First-principles data

Task: estimate the r2SCAN meta-GGA result for MgAl2O4 in Fd-3m, #227 (spinel structure, tensile strain along [100], other stress components free to relax).
Answer: bond distance r_Al–O (bond with the largest elongation, ε_tensile = 0%) 1.916 angstrom, bond distance r_Al–O (bond with the largest elongation, ε_tensile = 1%) 1.926 angstrom, bond distance r_Al–O (bond with the largest elongation, ε_tensile = 2.5%) 1.942 angstrom, bond distance r_Al–O (bond with the largest elongation, ε_tensile = 5%) 1.972 angstrom, bond distance r_Al–O (bond with the largest elongation, ε_tensile = 7.5%) 2.007 angstrom and bond distance r_Al–O (bond with the largest elongation, ε_tensile = 10%) 2.047 angstrom